First-principles data

diffusion of the interstitial C along the Σ5 (210)[001] symmetric tilt grain boundary in fluorite NiSi2 was studied in PBEsol (remark: not checked against measurements), where its defect segregation energy with respect to bulk NiSi2 (negative = bound) equals -2.58 eV.